Formula & Symmetry & System & Method & Remark & Result \\
\hline
Pb4Cd2TeSSe4 & C2 & - & r²SCAN & - & hole mass (harmonic mean over directions) 0.277 m_e; energy of mixing from Pb2CdSSe2 and Pb2CdTeSe2 in the Imm2 structure 0.084 meV/atom \\
Au$_6$InSn$_3$ & Cmc2$_1$ & neutral C$_{\mathrm{i}}$ defect, 40-atom cell & HSEsol & - & density of states within about 0.4 eV of the Fermi level 0.302 states/eV per atom \\
Nb$_6$C$_5$N & P$\bar{3}$1m & - & PBEsol & - & volume 10.9 Å³/atom \\
Ca$_3$VN$_3$ & Cmcm & (001)-oriented surface, 12.5 Å film & HSE06 & - & ionization energy 3.25 eV \\
TaNb5Ir2 & P-4m2 & Zr substituting for Nb (site 2 of 2), 1 in 20 & r²SCAN & - & substitution energy -0.01 eV \\
PtIn$_2$ & Fm$\bar{3}$m & - & OFR2 & - & density of states within about 0.4 eV of the Fermi level 0.420 states/eV per atom \\
ordered NaCl$_{0.8}$Br$_{0.2}$ & C2/m & (110)-oriented surface, 11.4 Å film & HSE06 & - & computed band gap 5.54 eV \\
Zn2HgIn3P3S3 & Cm & - & PBEsol & - & hole mass (harmonic mean over directions) 0.171 m_e; energy of mixing from HgInPS and ZnInPS in the R3m structure -5.407 meV/atom \\
SnZnSSe & - & Br substituting for Se in a sheet, 25% Br & TM & doubtful & work function 4.83 eV \\
Mo$_3$N$_2$ & R$\bar{3}$c & (10$\bar{1}$1)-oriented surface, 4.2 Å film & r²SCAN & - & mean distance to the nearest neighbour 1.972 Å; distance between the film's outermost nuclei 2.966 Å; shortest distance between two atoms 1.958 Å \\
Pd$_2$AgZn & Fm$\bar{3}$m & Fe$_{\mathrm{Pd}}$ defect, 1 in 16 & r²SCAN & - & lattice constant a 6.218 Å; mean distance from the doped site to its 8 nearest neighbours 2.709 Å; change in volume per atom -0.035 % \\
La$_2$O & P4/mmm & neutral H$_{\mathrm{i}}$ defect, 24-atom cell & PBEsol & - & density of states within about 0.4 eV of the Fermi level 0.847 states/eV per atom \\